{"formula": "gaseous RuBr2", "xc": "ωB97M(2)//PBE0-D3(BJ)", "remark": "spin-orbit coupling is treated only roughly", "energy of the broken-symmetry triplet relative to the quintet [kJ/mol]": 83.6}